Simulation summary

HfO2: polar orthorhombic HfO2 with 1 O, 1 Si, 1 Y and 1 H added, and 2 Hf removed, in charge state −2, structure deeffa
functional: PBEsol
energy relative to the initial configuration: -0.53 eV

Si: silicon with 1 C, 1 O and 1 H added, in charge state −1, structure 1ad99f
functional: PBEsol
energy relative to the initial configuration: 0.23 eV

SiC: 4H-SiC with 3 C and 1 H added, and 1 Si removed, in charge state +1, structure a1c6fc
functional: DFT-r2SCAN
energy relative to the initial configuration: -11.51 eV

SiO2: α-quartz with 1 O, 1 P and 3 H added, and 1 Si removed, in charge state +1, structure 7d62d8
functional: PBEsol
energy relative to the initial configuration: -1.25 eV

AlN: AlN with 3 H added, in charge state +1, structure 7f8ff5
functional: DFT-r2SCAN
energy relative to the initial configuration: 0.36 eV

C: diamond with 3 C removed, in charge state −1, structure 22f734
functional: DFT-r2SCAN
energy relative to the initial configuration: -1.63 eV

ZrO2: monoclinic ZrO2 with 2 O, 1 Si and 1 H added, and 1 Zr removed, in charge state −1, structure 54f296
functional: PBEsol
energy relative to the initial configuration: 0.37 eV

Al2O3: α-Al2O3 with 1 O and 1 H added, in charge state −1, structure 6d7784
functional: DFT-r2SCAN
energy relative to the initial configuration: -0.35 eV

Cu: the Cu(111) surface with 1 O and 1 Si added, structure 8baf5b
functional: PBEsol
energy relative to the initial configuration: 1.36 eV

In2O3: In2O3 with 4 O added, in charge state −2, structure 76ef74
functional: PBEsol
energy relative to the initial configuration: -0.40 eV

GaN: GaN with 2 C added and 1 N removed, structure 397de9
functional: PBEsol
energy relative to the initial configuration: -0.56 eV